DFT results

compound	space group	method	lowest zone-centre optic mode frequency (negative when imaginary) [1/cm]
Mg2Sb2O7	C2/m	r2SCAN	63.34